PBEsol run on YAlO3 [R-3c], (11-20) surface, 10.5 Å film finished: electron affinity = 2.5 eV
PET-OMat-S (machine-learned potential) run on Pt2LiAg3H4 [C2] finished: bulk modulus = 79 GPa
PBE+D4 run on strontiofluorite (strontium fluoride), (111)-oriented surface, 13.3 Å film (remark: doubtful: it includes the strain energy of another functional's geometry) finished: surface energy = 0.4 J/m²; vs experiment: surface energy 0.42 J/m² (single crystal, (111) face, cleavage)
r2SCAN run on Sc₂GeSiO₇ [Cm] finished: mean distance from Sc to its 6 nearest neighbours = 2.133 Å
PBEsol run on PbSiC₂ [P3m1], neutral Si vacancy (V(Si)) (site 2 of 3), 36-atom cell (remark: doubtful: the moment doesn't fit the electron count, so bands are partly filled on this k-mesh) finished: net spin moment of the cell = 0.748 μB, largest spin moment on one atom = 0.042 μB
PBE run on CoPtNiAl3 [C2/m] finished: lattice constant a = 8.162 Å, lattice constant b = 6.239 Å, lattice constant c = 6.445 Å
PBE run on β-TaNO [P21/c], (010) surface, 10.1 Å film finished: electron affinity = 2.6 eV
LDA run on SnPbCr2O8 [Immm] (remark: doubtful: it includes the strain energy of another functional's geometry) finished: energy of mixing from PbCrO4 and SnCrO4 in the Cmmm structure = 6.308 meV/atom
WC run on Mg2AuCd [Fm-3m], (110) surface, 4.7 Å film finished: density of states within about 0.2 eV of the Fermi level = 0.385 states/eV per atom
r2SCAN run on calcium carbide-I [I4/mmm], (110)-oriented surface, 16.2 Å film finished: surface energy = 0.5 J/m²
revPBE run on tetragonal zirconia, (100)-oriented surface, 7.2 Å film finished: calculated band gap = 3.5 eV; vs experiment: bulk ZrO2 (tetragonal, P42/nmc): band gap 5.8 eV
PBEsol run on Fe2CoNi [P4/mmm], (110) surface, 6.1 Å film (remark: doubtful: the cell's symmetry or starting geometry may have kept it from a lower structure) finished: magnetic moment = 2.0 μB per atom
PBE run on SnPt₂Se₆ [P3̄m1], P on the Se site (P(Se)) (site 1 of 3), 1 in 24 finished: density of states within about 0.4 eV of the Fermi level = 0.160 states/eV per atom
rev-vdW-DF2 run on ordered W₀.₅Mo₀.₅Te₂ [P3̄m1], Bi on the Te site (Bi(Te)) (site 1 of 4), 1 in 24 (remark: doubtful) finished: lattice constant c = 28.16 Å
LDA run on scandium nitride, thin film exposing the (110) face, about 10 Å thick, with Zr for the outermost Sc finished: density of states within about 0.2 eV of the Fermi level = 0.390 states/eV per atom
PBE run on Li2ClI [R-3m], (11-20) surface, 10.0 Å film finished: mean distance to the nearest neighbour = 2.547 Å, distance between the film's outermost nuclei = 8.727 Å, shortest distance between two atoms = 2.429 Å
rSCAN run on wurtzite aluminum antimonide [P6₃mc], (112̄0)-oriented surface, 13.0 Å film finished: electron affinity = 3.9 eV; vs experiment: AlSb (zincblende, F-43m): electron affinity 3.65 eV
LDA run on Sr₂CuO₄ [I4/mmm], (001)-oriented surface, 6.0 Å film finished: surface energy = 0.7 J/m²
GLLB-SC run on 3R-molybdenum disulfide, neutral S vacancy (V(S)) (site 1 of 2), under +1.5% of biaxial strain in the (0001) plane, 36-atom cell finished: calculated gap between filled and empty levels = 0.419 eV
PBEsol run on ZrGe [P63/mmc] finished: lattice constant a = 3.758 Å, lattice constant c = 6.793 Å, density = 6.551 g/cm³, mean distance to the nearest neighbour = 2.755 Å, shortest distance between two atoms = 2.755 Å
PBE run on cadmium aluminate [I4₁/amd], Cu on the Cd site (Cu(Cd)), 1 in 4 finished: lattice constant a = 5.952 Å, lattice constant c = 8.379 Å, mean distance from the doped site to its 4 nearest neighbours = 2.013 Å, change in volume per atom = -2.515 %
PBEsol run on Ta3MoS8, sheet (remark: doubtful: the cell and its end members may not have kept one structure) finished: energy of mixing from MoS2 and TaS2 as such sheets = 9.928 meV/atom
HSE06@PBE run on In₂GaP₂As [Imm2], neutral P-on-Ga antisite (P(Ga)), 30-atom cell (remark: doubtful) finished: calculated widest gap near the Fermi level = 0.703 eV
PBEsol run on ordered Hf₀.₆Zr₀.₄C [R3̄m] finished: formation energy = -1.0 eV per atom